- zinc-blende Ge0.5Si0.5 [F-43m], S_Ge, ordered cell, 1 × 10²⁰ defects per cm³, each with charge +1 and 1 unpaired spin, no phonon scattering by free carriers: r2SCAN + T-matrix and Boltzmann transport (remark: this method missed its lab check on dopants that give free carriers; leaves out scattering by the defect's spin or reorientation; rough, as its electronic state depends on the k-points; the real, disordered material conducts heat much less well; its structure depends on the supercell's size) κ_L reduction at room temperature 62 %, increase in inverse thermal conductivity at room temperature 13 m K/kW
- an isolated pair of neutral Ga and Sb atoms, lowest electronic state found, head-on collision, by centre-of-mass energy: scalar-relativistic ωB97M-V (remark: not checked against measurements) minimum approach distance at an energy of 1 eV 1.978 angstrom, minimum approach distance at an energy of 3 eV 1.842 angstrom, minimum approach distance at an energy of 10 eV 1.624 angstrom, minimum approach distance at an energy of 30 eV 1.384 angstrom, minimum approach distance at an energy of 100 eV 1.114 angstrom, minimum approach distance at an energy of 300 eV 0.887 angstrom
- gaseous RuO3F2, name: difluorotrioxoruthenium: binary-encounter-Bethe (BEB) theory on Hartree-Fock orbitals with an ωB97M-V threshold (remark: not checked against measurements; its ionization threshold is unsure; Hartree-Fock's electronic state may differ from DFT's; spin-contaminated) peak electron-impact TICS 8.52 Å², E(σ_max) for electron-impact ionization 119 eV
- trinickel aluminide (Ni3Al) [Pm-3m], C_i diffusion, in 1 bar CH4 + 1 bar H2, dilute limit assumed, compound phases excluded: r2SCAN + harmonic transition-state theory (remark: not checked against measurements; run without spin, though r2SCAN would give the crystal moments) log10 permeability in atoms/(m·s) at 100 °C -18.1
- wurtzite Al0.67Sc0.33N(0001) capacitor with short-circuited Mo(110) electrodes, 6-cation-layer monodomain film, minority cations ordered in zigzag chains, sharp interfaces, bcc Mo electrodes strained to the film lattice: r2SCAN+rVV10 (remark: not checked against measurements) bulk value of the average out-of-plane cation–anion polar shift 0.50 angstrom
- single Sn atom on freestanding 1H-MoS2 monolayer with two adjacent S column vacancies (four S atoms missing): rev-vdW-DF2 on r2SCAN+rVV10 geometries (remark: not checked against measurements) through-sheet diffusion barrier from where the atom lands 2.60 eV
- model native oxide of Mo: a-MoO3, 4.1 OH nm⁻², reaction MoF6 → MoF5* + F* (with one of the surface's OH pulled off it and onto the Mo, so that the unit has no bond to the surface), 1.46 nm² supercell, gas pressure 10 Pa: transition-state theory on optB88-vdW//r2SCAN+rVV10 (remark: r2SCAN+rVV10 missed its lab check on sticking probabilities; from a constrained structure, not a true saddle; one patch of a glass that a learned potential made; with estimated vibrations) Arrhenius activation energy for reaction from the adsorbed state (250 °C) 0.36 eV, lg(k/s⁻¹) for the reaction starting from the adsorbed state, 250 °C 10.5, log10 of the one-way (forward) rate per site in s⁻¹ at 250 °C, with no reverse reaction -0.4
- 4H-carborundum [P6_3mc], N_C, polytype 4H, site C_h, q = +1, N_def = 1E20 cm^-3, T = 300 K, BTE-RTA, carrier scattering excluded: HSE06 (partly with r2SCAN force constants) + T-matrix and Boltzmann transport (remark: the same calculation in r2SCAN missed its lab check on dopants that give free carriers; the defect's scattering is probably a little low) frequency at which the cumulative κ_L reaches 50% of its total 4.8 THz, phonon mean free path ℓ at which the normalised accumulated κ is 50% 1000 nm